[DFT (r2SCAN)] pyrite-type SnO2 (Pa-3), W substituting for Sn, 1 in 8: energy of substitution = 0.35 eV
[r2SCAN+rVV10] hexagonal InGaO₃, gallium-site nickel, 1 in 8: energy of substitution = 3.77 eV
[r2SCAN+D3(BJ)-ATM] monoclinic TiS₃ (#11), sulfur-site rhodium (site 2 of 3), 1 in 24: energy of substitution = 1.65 eV
[hybrid DFT (HSE06)] Mg2ZrPt3 (P-3m1), In substituting for Mg (site 3 of 3), 1 in 12 (remark: doubtful: it includes the strain energy of another functional's geometry): energy of substitution = 0.40 eV
[DFT (r2SCAN)] orthorhombic Al₄CO₄ (#36), carbon-site sulfur, 1 in 4: energy of substitution = 3.19 eV
[DFT (PBEsol)] cubic ordered In₀.₇₅Ga₀.₂₅Bi (#215), gallium-site tin, 1 in 4: energy of substitution = -0.15 eV
[GAM] trigonal InGa₂AlP₄ (#156), indium-site lead, 1 in 4: energy of substitution = 1.79 eV
[MACE-MPA-0 (machine-learned potential)] fluorite-type NpH₂, neptunium-site titanium, 1 in 8 (remark: not the ground state): energy of substitution = -0.54 eV
[DFT (PBEsol)] wurtzite-derived Mg₂PN₃, phosphorus-site indium, 1 in 8: energy of substitution = 7.47 eV
[optPBE-vdW] AlB2-type VB₂ (#191), vanadium-site lanthanum, 1 in 8: energy of substitution = 5.69 eV
[hybrid DFT (HSE06)] tetragonal LaRhGa (#129), gallium-site lead, 1 in 8: energy of substitution = 0.64 eV
[r2SCAN+rVV10] ZnGeO₃ ilmenite, zinc-site lead, 1 in 8: energy of substitution = 2.94 eV
[hybrid DFT (HSE06)] In2Ge2O7 (Fd-3m), S substituting for O (2-fold site), 1 in 28 (remark: doubtful: it includes the strain energy of another functional's geometry): energy of substitution = 3.82 eV
[GAM] InGa2P2As (P3m1), C substituting for As (site 2 of 2), 1 in 6 (remark: doubtful): energy of substitution = 3.33 eV
[DFT (LDA)] trigonal SrMgAl₄ (#164), magnesium-site cadmium, 1 in 9 (remark: doubtful: it includes the strain energy of another functional's geometry): energy of substitution = 0.39 eV
[hybrid DFT (HSE06)] α-La₂W₂O₉, tungsten-site bismuth (5-fold site), 1 in 4 (remark: doubtful: two programs disagree under PBEsol): energy of substitution = 8.18 eV
[SOGGA11] tetragonal BaCo₂N₂ (#140), nitrogen-site oxygen, 1 in 12: energy of substitution = -1.02 eV
[DFT (r2SCAN)] rhombohedral MgFeBi₂O₆ (#146), bismuth-site antimony (site 2 of 2), 1 in 8 (remark: doubtful: the cells may differ in a second way, such as a distortion that only some of them made, so their differences needn't come from the stated change): energy of substitution = -1.40 eV
[hybrid DFT (HSE06)] hexagonal Y₃FeAl₃Si₂ (#189), silicon-site nickel, 1 in 6: energy of substitution = 1.46 eV
[DFT (r2SCAN)] YCuBC (P4/nmm), Co substituting for Cu, 1 in 8: energy of substitution = -0.13 eV
[PET-OMat-S+D3(BJ) (machine-learned potential)] chalcostibite CuSbS₂ (#62), copper-site titanium, 1 in 8: energy of substitution = -0.86 eV
[hybrid DFT (HSE06)] monoclinic Ga₂AlPAs₂ (#5), gallium-site germanium (next to 3 As and 1 P), 1 in 12 (remark: doubtful: it includes the strain energy of another functional's geometry): energy of substitution = 1.92 eV
[r2SCAN+SOC] hexagonal WTi₂C₂Si (#194), silicon-site bismuth, 1 in 8 (remark: doubtful: it includes the strain energy of another functional's geometry): energy of substitution = 1.62 eV
[r2SCAN+SOC] hexagonal BaRh₂In₉ (#191), indium-site cadmium (10-fold site), 1 in 18 (remark: doubtful: it includes the strain energy of another functional's geometry): energy of substitution = 0.06 eV